monoclinic strontium silver copper oxide Sr8AgCu15O16 [C2/m, monoclinic] by HSE -> cell volume per atom 14.9 Å^3/atom